DFT results

Q: What does transition-state theory on optB88-vdW//r2SCAN+rVV10 give for the reaction O-H* + HfCl4 → O-HfCl3* + HCl at a full inhibitor layer of CF3COOH (bound by CF3COOH + OH* → C2O2F3* + H2O; 3.4 per nm²) on non-crystalline SiO₂ with 4.1 surface OH groups per square nanometer (1.45 nm² cell, gas at 10 Pa) (remark: not checked against measurements; one patch of a glass that a learned potential made; the slab has a lower form; with estimated vibrations)?
A: The Arrhenius activation energy of the reaction from the adsorbed state (250 °C) is 1.24 eV, the log10 of the rate constant of the reaction from the adsorbed state in s⁻¹ (250 °C) is 1.2, the log10 of the reverse rate constant in s⁻¹ (250 °C) is 12.4 and the log10 of the reaction probability per collision (250 °C) is -9.6.

Task: estimate the transition-state theory on ωB97M-V//r2SCAN+rVV10 result for the reaction butanal → C4H8O* (in which the surface's Si-N bond parts) on NH₂/NH-terminated amorphous Si₃N₄ (4.3 NH₂/nm², 4.3 NH/nm²) (1.16 nm² cell, gas at 10 Pa) (remark: r2SCAN+rVV10 missed its lab check on sticking probabilities; its edge-sharing tetrahedra may be unusually reactive; one patch of a glass that a learned potential made; the slab has a lower form).
Answer: Arrhenius activation energy of the reaction from the adsorbed state (250 °C) 0.90 eV, log10 of the rate constant of the reaction from the adsorbed state in s⁻¹ (250 °C) 2.5, log10 of the reverse rate constant in s⁻¹ (250 °C) -3.7 and log10 of the forward rate per site in s⁻¹, ignoring the reverse reaction (250 °C) -3.9

Q: What does transition-state theory on rev-vdW-DF2//r2SCAN+rVV10 give for the reaction Ru(EtCp)2 → C14H17Ru* + H* (by C-H scission; Ru(EtCp)2 = bis(ethylcyclopentadienyl)ruthenium) at a full inhibitor layer of 1,3-dimethylimidazol-2-ylidene (bound by IMe → C5H7N2* + ½ H2; 3.8 per nm²) on bare Ru(0001) (1.57 nm² cell, gas at 10 Pa) (remark: not checked against measurements; a higher saddle may lie on the way; with estimated vibrations)?
A: The Arrhenius activation energy of the reaction from the adsorbed state (250 °C) is 2.68 eV, the log10 of the rate constant of the reaction from the adsorbed state in s⁻¹ (250 °C) is -13.0, the log10 of the reverse rate constant in s⁻¹ (250 °C) is 10.8 and the log10 of the reaction probability per collision (250 °C) is -26.6.

Task: estimate the transition-state theory on r2SCAN+rVV10 result for the reaction O-H* + MoO2Cl2 → O-MoO2Cl* + HCl at a full inhibitor layer of benzotriazole (bound by benzotriazole + OH* → C6H4N3* + H2O; 3.6 per nm²), less one molecule per cell, on non-crystalline Al₂O₃ with 7.2 surface OH groups per square nanometer (1.11 nm² cell, gas at 10 Pa) (remark: not checked against measurements; one patch of a glass that a learned potential made; the slab has a lower form; with estimated vibrations).
Answer: Arrhenius activation energy of the reaction from the adsorbed state (400 °C) 0.95 eV, log10 of the prefactor of the reaction from the adsorbed state in s⁻¹ (400 °C) 13.2, log10 of the rate constant of the reaction from the adsorbed state in s⁻¹ (400 °C) 6.1, log10 of the reverse rate constant in s⁻¹ (400 °C) 11.3 and log10 of the reaction probability per collision (400 °C) -2.7